{"formula": "NaBeF3", "sg": "P21/c", "xc": "r²SCAN+rVV10", "static εr": 6.1}
{"formula": "TaWO₅(ClO₂)", "sg": "P1̄, No. 2", "xc": "r2SCAN", "static εr": 28.9}
{"formula": "Na2S2O8", "sg": "P-1", "xc": "r2SCAN", "static εr": 5.0}
{"formula": "ScNiAs (scandium nickel arsenide)", "sg": "F4̄3m, No. 216", "xc": "r²SCAN+rVV10", "static εr": 19.4}
{"formula": "PON", "sg": "P2₁2₁2₁, No. 19", "xc": "HSE06", "static εr": 6.1}
{"formula": "Ge2N3H", "sg": "Cmc21", "xc": "r2SCAN", "static εr": 7.7}
{"formula": "2H-CdI2", "sg": "P-3m1", "xc": "r²SCAN+D4", "static εr": 9.9, "experiment": "CdI2 (phase not stated): static permittivity 12.9 (in the basal plane, infrared reflectivity)"}
{"formula": "BaNbO2N", "sg": "P4mm", "xc": "r2SCAN", "static εr": 35.8}